Simulation summary

crystal & symmetry & system & functional & remark & result \\
\hline
2H-MoS2 & P63/mmc & - & B3LYP & - & calculated widest gap near the Fermi level 1.852 eV; calculated gap between filled and empty levels 1.852 eV \\
ordered In0.5Al0.5P & #8 & Ge_P (site 1 of 6), substituted fraction x = 1/18 & LDA & doubtful: it includes the strain energy of another functional's geometry & substitution energy 1.61 eV \\